Calculations on Pb4SSe2Te [R3m] with r²SCAN yield an a-axis lattice constant of 4.395 Å and a lattice constant c of 43.02 Å.